DFT results

crystal  symmetry  functional  atomic volume [Å³ per atom]
BaLa2Fe  R-3m  GGA-PBEsol  34.0